Calculations on the recoil ejection of Mo from the surface of N/Mo(110) at a coverage of 4.8 atoms/nm² (outward normal kick of 10.45 eV, Mo site with 10 Mo-Mo and 2 Mo-N bonds to the surface, 0.94 Å down from the uppermost atom, 0.84 nm² surface cell at 0 K, one trajectory) with r2SCAN molecular dynamics yield a m(Mo) within the atomic spheres at t = 13.08 fs of 0.00 μ_B, a m(Mo) within the atomic spheres at t = 23.96 fs of 1.84 μ_B, a m(Mo) within the atomic spheres at t = 37.92 fs of 3.08 μ_B, a m(Mo) within the atomic spheres at t = 50.6 fs of 3.68 μ_B, a m(Mo) within the atomic spheres at t = 67.28 fs of 4.04 μ_B and a m(Mo) within the atomic spheres at t = 86.92 fs of 4.17 μ_B.